First-principles data

[HSE06] an interstitial O2 molecule in amorphous InGaZnO4 (cooled at 270 K/ps), at a site beside a void where it rests at charge 0 as a triplet O2 molecule, with O bonded to no metal, and O bonded to In at 2.59 Å (remark: a learned potential made the glass; not checked against measurements, and a related check on crystals missed; one site in one model): effective correlation energy U = 0.98 eV